Simulation summary

| compound | space group | case | experimental value | functional | remark | vacuum work function [eV] |
|---|---|---|---|---|---|---|
| LaZrPd2Sb2 | P-3m1 | (11-20) surface, 9.1 Å film | - | r²SCAN+SOC | - | 3.7 |
| A15 Mo(001) slab | - | slab thickness = 10.6 Å | Mo (Im-3m): work function = 4.5 eV (single crystal, (001) face, thermionic emission) | r2SCAN meta-GGA | - | 4.1 |
| TcV(110) slab | Pm-3m | slab thickness = 6.3 Å | - | HSE06 hybrid DFT | - | 4.8 |
| Y2PTe | P63/mmc | (11-20) surface, 4.1 Å film | - | HSE06 hybrid DFT | - | 3.4 |
| CaPt2AlSi | P4/nmm | (100) surface, 8.3 Å film | - | N12 | - | 3.7 |
| Cu$_2$YbLiP$_2$(10-10) slab | P-3m1 | slab thickness = 6.8 Å | - | r2SCAN meta-GGA | doubtful | 4.8 |
| Co$_3$Si(100) slab | Pmmn | slab thickness = 7.9 Å | - | HSEsol | doubtful | 4.5 |
| CuPd$_3$Ba$_3$ | - | (001) surface slab, around 15 Å in thickness, indices relative to the ordered structure's axes | - | DFT-LDA | - | 2.8 |
| Al$_2$GaNi$_4$Y(10-10) slab | R-3m | slab thickness = 5.8 Å | - | DFT (PBEsol) | - | 4.1 |
| AuPd$_2$Ca$_3$ | - | (110) surface slab, ~7 Å thick, outermost Au replaced by Ag | - | HSE06 hybrid DFT | - | 3.1 |
| AgPdZr$_4$(110) slab | P4/mmm | slab thickness = 9.3 Å | - | HSE06 hybrid DFT | - | 3.6 |
| Ta$_2$TiTe$_4$(110) slab | C2/m | slab thickness = 6.9 Å | - | r2SCAN meta-GGA | doubtful | 4.5 |
| Ca3ZnAl3Sn2 | P-62m | (10-10) surface, 18.8 Å film | - | r²SCAN+SOC | - | 3.1 |
| Pd$_2$Pt$_7$(0001) slab | P-31m | slab thickness = 6.8 Å | - | r²SCAN+rVV10 | - | 5.9 |
| Zr$_2$N(110) slab | I4$_1$/amd | slab thickness = 7.9 Å | - | r2SCAN meta-GGA | - | 3.2 |
| InAg$_2$Y | - | (110) surface slab, ~10 Å thick, outermost Ag replaced by Cd | - | HSEsol | - | 4.1 |
| Al$_3$Pd$_2$PtZr$_3$(10-10) slab | P-62m | slab thickness = 17.9 Å | - | HSE06 hybrid DFT | - | 3.6 |
| TlHgYMg(110) slab | F-43m | slab thickness = 15.3 Å | - | vdW-DF3-opt1 | - | 4.0 |
| Hf3ZnGa3 | C2/m | (100) surface, 9.5 Å film | - | HSE06 hybrid DFT | - | 4.0 |
| ZnIrLa | - | (11-20) surface slab, ~11 Å thick, outermost Ir replaced by Ru | - | optB88-vdW | - | 2.9 |
| AlCu$_5$ | - | (10-10) surface slab, t$_{film}$ ≈ 8 Å, surface ∥ parent {11-20}_hex, Co replacing the outermost Cu | - | HSE06 hybrid DFT | doubtful | 4.4 |
| Ti$_5$O$_2$ | - | (001) surface slab, ~8 Å thick, outermost Ti replaced by Zr | - | HSE06 hybrid DFT | - | 2.9 |
| TaTiMg(110) slab | P4/nmm | slab thickness = 6.9 Å | - | r²SCAN+SOC | - | 4.1 |
| Bi$_6$In$_{12}$Ag(0001) slab | R-3 | slab thickness = 9.2 Å | - | r2SCAN meta-GGA | - | 3.9 |
| Pd$_2$YSi(11-20) slab | P6$_3$/mmc | slab thickness = 10.6 Å | - | SOGGA | - | 4.0 |
| CsCo2P2 | I4/mmm | (101) surface, 14.1 Å film | - | r2SCAN meta-GGA | - | 3.8 |
| V$_3$WSe$_8$ | Cm | freestanding sheet, 1-layer | - | DFT-LDA | doubtful | 5.6 |
| In$_2$PdLa$_3$Mg$_3$ | - | (10-10) surface slab, thickness ≈ 13 Å, indices referred to the ordered cell, Ga substituted for the outermost In | - | HSE06 hybrid DFT | - | 2.8 |
| AuAsTe | - | (010) surface slab, around 8 Å in thickness, indices relative to the ordered structure's axes | - | DFT (PBEsol) | - | 4.6 |
| Pt2Cu | R-3m | (0001) surface, 13.2 Å film | - | HSE06 hybrid DFT | - | 5.8 |
| Ir$_8$Ti(110) slab | I4/mmm | slab thickness = 5.7 Å | - | r2SCAN meta-GGA | - | 5.1 |
| ZnPtSr(11-20) slab | P6$_3$/mmc | slab thickness = 8.7 Å | - | AM05 | - | 2.4 |